First-principles data

NpAsS (100) surface in No. 129, slab thickness = 3.8 Å by PBEsol => work function 4.39 eV
MnFe2Ni3 in P4/mmm, (101) surface, 4.8 Å film by PBEsol => work function 4.51 eV
Co₂GaAl intermetallic in No. 225, (110) facet, slab thickness = 4.0 Å by MVS (remark: doubtful) => work function 4.64 eV
HfZr₂Ag intermetallic in No. 123, (110) facet, slab thickness = 6.7 Å by LDA => work function 3.43 eV
CaZnSn intermetallic in No. 62, (001) facet, slab thickness = 15.9 Å by AM05 (remark: doubtful) => work function 1.86 eV
SrIrIn₂ intermetallic in No. 63, (001) facet, slab thickness = 16.1 Å by SCAN+rVV10 => work function 3.86 eV
Ti₃Ga intermetallic in No. 221, (111) facet, slab thickness = 6.9 Å by PBEsol => work function 4.26 eV
Ta2AgF12 in P-1, sheet, 1 layer by rVV10 => work function 8.87 eV
Co₈Sn intermetallic in No. 139, (101) facet, slab thickness = 9.7 Å by r2SCAN => work function 4.15 eV
Pd3Cu2 in P4/mmm, (101) surface, 10.8 Å film by PBEsol => work function 4.95 eV
Hf₃NbCN₂ (010) surface in No. 44, slab thickness = 4.5 Å by PBEsol => work function 3.01 eV
RaCoN3 in C2/m, (010) surface, 6.7 Å film by r2SCAN => work function 2.39 eV
IrCu intermetallic in No. 12, (010) facet, slab thickness = 8.0 Å by HSE03 => work function 4.61 eV
V₅Ir₄Pt intermetallic in No. 123, (101) facet, slab thickness = 10.7 Å by HSE06 => work function 4.23 eV
Sc3Ru3BP2 in P-62m, (10-10) surface, 11.3 Å film by PBEsol => work function 3.74 eV
Mg3Au4Zn in P4/mmm, (110) surface, 6.9 Å film by vdW-DF2 => work function 4.46 eV